r²SCAN ΔSCF on r²SCAN+rVV10 geometries gives a Pt atom (in C8H13Pt; bonded to 7 C, and to Al of the surface) of the adsorbed product of the step Pt(MeCp)Me3 → Pt(MeCp)Me2* + Me* on pristine Al(111) (areal coverage of 0.91 per square nanometer) (remark: not checked against measurements; the product may have lower forms; less sure for a transition metal in a compound) a core-level Pt 4f7/2 binding-energy shift (relative to Pt bonded to 8 C in gaseous Pt(MeCp)Me3, after adding the adsorbate-free surface's work function) of -2.07 eV, an initial-state part of the Pt 4f7/2 shift (relative to Pt bonded to 8 C in gaseous Pt(MeCp)Me3, after adding the adsorbate-free surface's work function) of 0.13 eV and a final-state (screening) part of the Pt 4f7/2 shift (relative to Pt bonded to 8 C in gaseous Pt(MeCp)Me3, after adding the adsorbate-free surface's work function) of -2.20 eV.